Simulation summary

A vacancy on the N sublattice (V_{N}) in Si2N2O (Cmc2_1) (charge 0, spin 1/2, about C1 symmetry, nucleus: N with 3 Si at 1.71 to 1.73 Å, 1.72 Å from the atom with the most spin) was studied in HSE (remark: a lower, rearranged state exists; the state is in doubt), where its isotropic ¹⁴N hyperfine coupling a equals 18.2 MHz, its axial ¹⁴N hyperfine coupling b (A∥ = a + 2b) equals 1.85 MHz, its quadrupole coupling eQVzz/h of ¹⁴N equals -2.05 MHz, its field-gradient asymmetry η equals 0.19, its net spin on the atom (in its Voronoi cell) equals 0.037 electrons and its net s spin on the atom (in its PAW sphere) equals 0.006 electrons. P42/nmc HfO2 with 75 cation% Zr layered plane by plane into adjacent cation planes normal to the polar phase's b-axis (variable-cell relaxation to zero stress, Zr24Hf8O64 supercell) was studied in r2SCAN+rVV10, where its effective coordination number of Zr equals 6.7, its mean bond length of Zr equals 2.157 Å, its effective coordination number of Hf equals 6.5, its mean bond length of Hf equals 2.137 Å, its effective coordination number of O equals 3.3 and its mean bond length of O equals 2.152 Å. An unsupported 0.73-nm-thick nanosheet with (111) faces, made of Mo (Im-3m) (8 atomic layers thick, top surface covered by an ordered fluorine overlayer at 5.8 atoms nm⁻²) was studied in PBEsol on rescaled r2SCAN geometries (remark: not checked against measurements), where its adsorption energy per F atom (against ½ F2, negative if bound, without zero-point energy) equals -4.29 eV. Within ωB97X-D3(BJ), gaseous ReO2Br⁺ (doublet, cation of: bromodioxorhenium) is found to have a Re-O distance (center to ligand) of 1.656 Å, a Re-Br distance of 2.295 Å, a Br-Re-O angle of 116 degrees and a O-Re-O angle of 111 degrees. Within r2SCAN+rVV10//rev-vdW-DF2, Mo(NH3)F6 adsorbed on Mo/N-terminated β-Mo2N(001) (remark: the same calculation in rev-vdW-DF2 missed its lab check; may include the slab's own magnetism) is found to have a formation energy (against Mo(s), HF(g), NH3(g) and H2(g)) of -8.03 eV. Within r2SCAN+rVV10, the added Co atom (originally bonded to 3 Co) carrying 2 Cl and 1 TMEDA (TMEDA = tetramethylethylenediamine) on Co(0001) with an adatom (surface unit cell of 1.31 nm²) (remark: a ligand lies nearer to the terrace than to the adatom; a state may be metastable) is found to have a Bader charge of the Co atom of 0.64 e, a total Bader charge of the ligands of -1.13 e, an outward displacement of the Co atom of 0.34 Å, a length of the Co atom's shortest bond to the surface of 2.40 Å and a number of the Co atom's remaining bonds to the surface of 3. Within GGA-PBEsol, the step running along the [1-10] direction on the (110) facet of Ta (Im-3m) (unreconstructed monatomic step, vicinal (5 5 -2) surface, terrace width 8.2 Å, Ta atom with coordination number 9 (cutoff 3.41 Å)) is found to have an outward displacement from the bulk site (normal to the vicinal surface) of -0.15 Å, a mean change in its bond lengths from the bulk of -2.1 % and a centre of its occupied d states (relative to the Fermi level) of -1.55 eV. Within PBEsol ΔSCF on r2SCAN+rVV10 geometries, a surface Cu atom (bonded to 9 Cu, and to Cl and Al of the adsorbate; 0.1 Å above the adsorbate-free surface's top heavy atom; one of 2 alike) beside intact adsorbed AlCl3 on adsorbate-free Cu (111) facet (at a coverage of 1.14/nm²) (remark: its lab check passed, but had no case like this) is found to have a core-level Cu 2p3/2 binding energy (from the Fermi level, calibrated to one measured line) of 932.72 eV and a core-level Cu 2p3/2 binding-energy shift (relative to the substrate's own line) of -0.09 eV. Within RPBE on r2SCAN geometries, Cu_Ru at the (111) CTB in Ru (Fm-3m) (remark: not checked against measurements; the reference site may not be converged) is found to have a segregation energy (on the site nearest the fault plane, negative if bound) of 0.116 eV and a segregation energy (on the lowest site near the fault, negative if bound) of -0.077 eV. The reaction [C2H2O2]H* + RuO4 → [C2H2O2]ORuO2(OH)* at a full inhibitor layer of acetic acid (bound by AcOH + OH* → C2H3O2* + H2O; 3.4 per nm²), less one molecule per cell, on a-SiO2 slab with 4.1 surface OH per nm² (cell footprint 1.45 nm², gas pressure set to 10 Pa) was studied in transition-state theory on HSE06-D3(BJ)//r2SCAN+rVV10 (remark: not checked against measurements; its electronic state is in doubt; one patch of a glass that a learned potential made; the slab has a lower form; with estimated vibrations), where its log10 of the net rate per site in s⁻¹, ignoring competing reactions (150 °C) equals -10.0, its log10 of the net rate per site in s⁻¹, ignoring competing reactions (250 °C) equals -8.2 and its log10 of the net rate per site in s⁻¹, ignoring competing reactions (350 °C) equals -6.9. Within harmonic transition-state theory on RPBE//rev-vdW-DF2, the H-transfer step from adsorbed IrHCl2 to the Ir(111) surface, IrHCl2* → IrCl2* + H* is found to have a log10 of the forward rate constant in s⁻¹ (200 °C) of 9.4, a log10 of the forward rate constant in s⁻¹ (300 °C) of 10.1 and a log10 of the forward rate constant in s⁻¹ (400 °C) of 10.6. Within RPBE//rev-vdW-DF2, CH3NC(CH3)NCH adsorbed on CoSi(100) exposing both Co and Si atoms (remark: the same calculation in rev-vdW-DF2 missed its lab check) is found to have a formation energy (against CH4(g), NH3(g) and H2(g)) of 5.60 eV. the gas-phase reaction Si(OiPr)4 + NH3 → Si(NH2)(OiPr)3 + iPrOH was studied in transition-state theory on ωB97M(2)//PBE0-D3(BJ) (remark: not checked against measurements; the barrier from the reactants' complex may be much higher), where its log10 of the rate per molecule in s⁻¹ under 100 Pa of the co-reactant (200 °C) equals -12.6, its log10 of the rate per molecule in s⁻¹ under 100 Pa of the co-reactant (300 °C) equals -10.0 and its log10 of the rate per molecule in s⁻¹ under 100 Pa of the co-reactant (400 °C) equals -8.2. Within LDA on r2SCAN+rVV10 geometries, a free-standing (011) film of 8 cation layers cut from polar orthorhombic (Pca21) Hf0.5Zr0.5O2 (polar axis c, Hf and Zr in alternate planes, at -1.5% biaxial strain, with 1 × (OH⁻ added on the positive face and H⁺ added on the negative face) per 36 Å² cell) (remark: not checked against measurements) is found to have a surface energy (mean of both faces, relative to the equally strained crystal and free H2O at 0 K) of 1.2 J/m², an energy relative to the bulk monoclinic (P21/c) phase without strain and free H2O at 0 K of 390.4 meV per cation and an energy of the equally strained crystal that it was cut from relative to the bulk monoclinic (P21/c) phase without strain of 40.3 meV per cation. Within ωB97M-V//ωB97X-D3(BJ), the gas-phase dissociation Ta(OMe)3⁻ → Ta(OMe)2 + OCH3⁻ (remark: not checked against measurements; a ground state's spin is unsure; the ion is at best metastable) is found to have a dissociation energy at 0 K of 2.80 eV. Within CCSD(T)//ωB97X-D3(BJ), the gas-phase dissociative electron attachment e⁻ + SbO2Br → SbO2⁻ + Br (remark: not checked against measurements) is found to have a thermochemical threshold energy at 0 K of -1.48 eV.